When a surface Hf atom (bonded to 6 O, and to F of the adsorbate; 1.9 Å below the adsorbate-free surface's top heavy atom) beside intact adsorbed CF4 on HfO$_{2}$($\bar{1}$11) (monoclinic, hydroxylated, 2.3 terminal OH nm⁻² + 2.3 bridging OH nm⁻²) (coverage 0.76 per nm²) is calculated with r2SCAN+rVV10, the d$_{min}$(Hf–O) is 1.98 Å, the maximum Hf–O bond length is 2.24 Å and the interatomic distance of the Hf-F bond (substrate to adsorbate) is 2.60 Å.